First-principles data

A V_N-Ti_Si pair in β-Si3N4 (charge -1, on the N site with 3 Si at 1.73 Å, atom: Si with 3 N at 1.78 to 1.81 Å, 1.6 Å from the defect) was studied in DFT-r2SCAN (remark: the vacancy's electrons may be shared out unevenly), where its Bader charge of Si (ground state) equals 1.97 e and its change in the Bader charge of Si (from the perfect crystal) equals -1.11 e.